Simulation summary

SCAN+rVV10 run on Cu3Sn (P63/mmc) finished: density of electronic states g(E) within roughly 0.4 eV on either side of the Fermi level = 0.273 states/eV per atom
DFT-r2SCAN run on Cr4CoNiB4 (Pmmm, no. 47), m/n superlattice, m = 1, n = 1 finished: density of electronic states g(E) within roughly 0.4 eV on either side of the Fermi level = 0.657 states/eV per atom
BEEF-vdW run on Ni2CuAuSn8 (P4/mmm, no. 123), m/n superlattice, m = 2, n = 2 (remark: doubtful: the k-mesh, or the interpolation on it, may be too coarse) finished: density of electronic states g(E) within roughly 0.4 eV on either side of the Fermi level = 0.453 states/eV per atom
DFT-r2SCAN run on YbNi2As2 (I4/mmm, no. 139) (remark: doubtful: the average over energy may be far from the value at the Fermi level itself, and can even change the other way) finished: density of electronic states g(E) within roughly 0.4 eV on either side of the Fermi level = 2.043 states/eV per atom
r2SCAN+SOC run on TaTiSi (P4/nbm, no. 125), m/n superlattice, m = 2, n = 2 finished: density of electronic states g(E) within roughly 0.4 eV on either side of the Fermi level = 0.541 states/eV per atom
DFT-PBEsol run on MgHfZrPd (P4mm, no. 99) finished: density of electronic states g(E) within roughly 0.4 eV on either side of the Fermi level = 0.585 states/eV per atom
DFT (LDA) run on Rh4CuAl3 (Pmmm) finished: density of electronic states g(E) within roughly 0.4 eV on either side of the Fermi level = 0.408 states/eV per atom
rVV10 run on V4W2MnFe (Pmm2) finished: density of electronic states g(E) within roughly 0.4 eV on either side of the Fermi level = 0.749 states/eV per atom, highest spin magnetic moment among all atomic sites = 0.158 μ_B